HSE06 gives Au2Ge2BiSb (Pm) (-1% axial strain in the [001] direction) (remark: doubtful: it relaxed to a cell whose proportions differ from the given one's by over 8%) a volume of 22.6 Å³ per atom. PBEsol predicts that ZrTiZn (I4mm) has a volume of 17.7 Å³ per atom. r2SCAN+rVV10 gives LaIrBiO6 (P312) a volume of 14.6 Å³ per atom. PBEsol gives RbKCa2P2 (P4mm) a volume of 31.1 Å³ per atom. r2SCAN gives Mg3NBi (Pm-3m) (at 10 GPa) a volume of 15.3 Å³ per atom. PBEsol predicts that In4As3Bi (P-43m) has a volume of 30.5 Å³ per atom. HSE06 predicts that Li5AgIn2Al4Se12 (I-4) has a volume of 24.5 Å³ per atom. r2SCAN+D3(BJ) predicts that TaVWRu (P4mm) (-4.5% axial strain in the [110] direction) has a volume of 14.7 Å³ per atom.